First-principles data

* SrZr(PO4)2 (P-1), Nb_{Zr} center, at the allowed chemical potentials that minimize its formation energy: r²SCAN with HSE06 band edges energy of defect formation with the Fermi level at the gap centre 0.04 eV
* RhF3 (R-3c), S_{F} center: r²SCAN with HSE06 band edges transition level ε(-/0) measured down from the CBM 0.27 eV